Computed values

Within r2SCAN, a Mo-for-Cr substitution in tetragonal CrRh2Sb (I4/mmm) (substitution level 1/8) is found to have a substitution energy of 1.17 eV.
An As-for-S substitution in tetragonal CdZn3S2Te2 (P-4m2) (substitution level 1/8) was studied in PET-OMAD-S (machine-learned potential), where its substitution energy equals 1.69 eV.
A Cl-for-Br substitution (next to 3 Na and 3 Sn) in a sheet of sodium tin bromide (NaSnBr3) (substitution level 1/12) was studied in LDA (remark: doubtful: it includes the strain energy of another functional's geometry), where its substitution energy equals -0.18 eV.
Within HSE06, a Zr-for-Sc substitution (10-fold site) in monoclinic Sc2PdZn5 (P2_1/m) (substitution level 1/8) (remark: doubtful: it includes the strain energy of another functional's geometry) is found to have a substitution energy of 0.35 eV.
Within PBEsol, a Ga-for-B substitution (site 1 of 3) in orthorhombic NbVMo2B4 (Amm2) (substitution level 1/12) (remark: doubtful: two programs disagree under PBEsol) is found to have a substitution energy of 2.98 eV.
Within mBEEF, a Br-for-O substitution (next to 3 Ga) in rhombohedral IGZO (InGaZnO4) (R3m) (substitution level 1/28) (remark: doubtful: it includes the strain energy of another functional's geometry) is found to have a substitution energy of 6.35 eV.
Within BEEF-vdW, a Zn-for-Pd substitution (next to 2 Cu, 3 In and 7 Pd) in monoclinic Pd4CuIn (C2/m) (substitution level 1/24) (remark: doubtful: it includes the strain energy of another functional's geometry) is found to have a substitution energy of -0.34 eV.
Within MACE-MPA-0 (machine-learned potential), Pb substituting for Sn in Ag2FeSnSe4 (Pmn21) (1 in 4) is found to have a substitution energy of 0.26 eV.
Within PBEsol, an Al-for-Ge substitution in monoclinic Hf2Ti2GeSi7 (C2) (substitution level 1/4) is found to have a substitution energy of 0.31 eV.
A Fe-for-Pt substitution in monoclinic Pt2NiCu3 (C2/m) (substitution level 1/12) was studied in r2SCAN, where its substitution energy equals 0.31 eV.
Within r²SCAN+SOC, a Ca-for-Mg substitution in cubic Mg2Pt6B (Fm-3m) (substitution level 1/8) (remark: doubtful: it includes the strain energy of another functional's geometry) is found to have a substitution energy of -0.37 eV.
An Ag-for-vanadium substitution (12-fold site) in tetragonal V5S4 (I4/m) (substitution level 1/15) was studied in MACE-MPA-0 (machine-learned potential), where its substitution energy equals 2.90 eV.
Within r2SCAN, an Ag-for-Cu substitution in tetragonal CuAl7 (P4/mmm) (substitution level 1/8) is found to have a substitution energy of 0.45 eV.
Within optB88-vdW, a Te-for-Ti substitution in tetragonal titanium(IV) sulfide (TiS2) (I4_1/amd) (substitution level 1/8) (remark: doubtful: it includes the strain energy of another functional's geometry) is found to have a substitution energy of 4.55 eV.
Within PBEsol, a Te-for-S substitution in tetragonal CdZn3S2Se2 (P-4m2) (substitution level 1/8) is found to have a substitution energy of 0.95 eV.
Within PBEsol, a Ge-for-Al substitution in tetragonal AgCd2AlS4 (I-42m) (substitution level 1/4) is found to have a substitution energy of 2.72 eV.
A Pt-for-Li substitution (site 3 of 3) in monoclinic lithium orthotantalate (Li3TaO4) (P2/c) (substitution level 1/12) was studied in LDA (remark: doubtful: it includes the strain energy of another functional's geometry), where its substitution energy equals 6.56 eV.
A B-for-Si substitution (6-fold site) in hexagonal BaSi4O9 (P-6c2) (substitution level 1/8) was studied in SevenNet-0+D3(BJ) (machine-learned potential), where its substitution energy equals 4.72 eV.
An I-for-Te substitution (site 1 of 4) in monoclinic Ge4STe3 (Cm) (substitution level 1/12) was studied in PBEsol, where its substitution energy equals 0.42 eV.
An Au-for-Ir substitution (next to 6 Ir, 2 Ru and 5 Si) in orthorhombic RuIr3Si2 (Pmc2_1) (substitution level 1/12) was studied in r²SCAN+rVV10 (remark: doubtful: it includes the strain energy of another functional's geometry), where its substitution energy equals 1.37 eV.
Within r²SCAN+D3(BJ), a S-for-Te substitution (next to 3 In) in monoclinic In3GaTeSe3 (Cm) (substitution level 1/6) is found to have a substitution energy of -0.95 eV.
Within HSE06, a Cu-for-Pt substitution in C15 Laves phase BaPt2 (substitution level 1/16) is found to have a substitution energy of 1.16 eV.
Within AM05, an Ag-for-Ni substitution in cubic AuNiBi (F-43m) (substitution level 1/8) (remark: doubtful: it includes the strain energy of another functional's geometry) is found to have a substitution energy of 0.40 eV.
A P-for-S substitution (site 1 of 2) in hexagonal dipotassium disulfide (KS) (P-62m) (substitution level 1/18) was studied in PBEsol, where its substitution energy equals 1.92 eV.
A C-for-N substitution (next to 1 Cr, 1 Ti and 4 W) in tetragonal TiWCr2N2 (P4mm) (substitution level 1/8) was studied in r²SCAN+rVV10, where its substitution energy equals 0.89 eV.
A Si-for-Al substitution (site 2 of 2) in monoclinic In2AlP3 (Pm) (substitution level 1/4) was studied in vdW-DF-C09 (remark: doubtful: it includes the strain energy of another functional's geometry), where its substitution energy equals 1.75 eV.
A Cd-for-Mg substitution in orthorhombic Sr4Mg3 (Cmmm) (substitution level 1/12) was studied in vdW-DF-C09 (remark: doubtful: it includes the strain energy of another functional's geometry), where its substitution energy equals -0.21 eV.
A Sn-for-Cr substitution in rhombohedral MgCr3VS8 (R3m) (substitution level 1/6) was studied in HSE06 (remark: doubtful: it includes the strain energy of another functional's geometry), where its substitution energy equals 0.78 eV.
Within r²SCAN+D3(BJ)-ATM, Sn substituting for Tl (site 1 of 2) in RbTlBr3 (R-3) (1 in 6) is found to have a substitution energy of -0.45 eV.
Mg substituting for Ag in AgGeTaO5 (C2/c) (1 in 4) was studied in r²SCAN+rVV10 (remark: doubtful: it includes the strain energy of another functional's geometry), where its substitution energy equals -2.63 eV.
Ga substituting for Al in HfTiPd4Al2 (P-6m2) (1 in 8) was studied in r2SCAN, where its substitution energy equals 0.31 eV.
Within PET-OMat-S (machine-learned potential), an Al-for-Ge substitution (4-fold site) in orthorhombic Ca2Pd4SnGe3 (C222) (substitution level 1/9) is found to have a substitution energy of -0.45 eV.